First-principles data

gaseous ScCl, name: scandium monochloride by ωB97M-V//ωB97X-D3(BJ) (remark: a ground state's spin is unsure; spin-contaminated; not a one-electron transition, so may not be a spectrum's first strong band) → Sc 4s character of the orbital vacated on vertical ionization 64 %, Sc 3d character of the orbital vacated on vertical ionization 24 %, fraction of the vertically ionized orbital outside the occupied free-atom shells 12 %, r.m.s. radius of the orbital that loses an electron on vertical ionisation 1.8 Å